First-principles data

InGaZnO4 in the amorphous phase, O atom (bonded to 2 In and 1 Zn at 1.91 to 2.10 Å), melt-quench model no. 6, without defects; r2SCAN meta-GGA (remark: such values missed their lab check; a learned potential made the glass); ¹⁷O quadrupolar coupling constant C_Q: 5.43 MHz; quadrupolar asymmetry: 0.45